Computed values

formula, space group, system, theory, remark, result
ZrTi2SnS8, "C2/m, #12", sheared by +1.5% between the [010] and [001] axes, PET-MAD-S 1.6 (machine-learned potential), -, energy relative to the unstrained cell 0.264 meV/atom; shear stress 0.278 GPa
NaLuTe2, "P6_3/mmc, #194", -, r²SCAN+SOC, -, mean electron mass 0.46 electron masses
Au3Al, I4/mmm, -, r²SCAN, -, refractive index at 589 nm 1.908; extinction coefficient at 193 nm 1.480
ZnCoSe2, "P-4m2, #115", -, r²SCAN+rVV10, not the ground state, lowest optical phonon at the zone centre (negative if imaginary) 75.22 cm⁻¹